Calculated properties

| crystal | case | method | remark | segregation energy from its most stable site in bulk RuAl (negative if bound) (mean per solute atom) [eV] |
|---|---|---|---|---|
| asymmetric 52.2° Σ75 CSL boundary (3 -4 0)/(2 -11 10) decorated with fluorine in RuAl (structure type CsCl) | energetically lowest configuration sampled, 3.0 solute atoms per square nanometre | r2SCAN | not checked against measurements; the solute changed the boundary's structure | -3.79 |